Computed values

trigonal TlPbScCl6 (P-31c, no. 163) was studied in DFT-HSE06, where its calculated minimum direct band gap equals 4.55 eV, its calculated E_gap with SO coupling equals 4.13 eV and its calculated lowest direct energy gap with spin–orbit effects equals 4.18 eV.
Within DFT-HSE06, monoclinic Ba2CoSi2O7 (C2/c, no. 15) is found to have a calculated minimum direct band gap of 4.80 eV.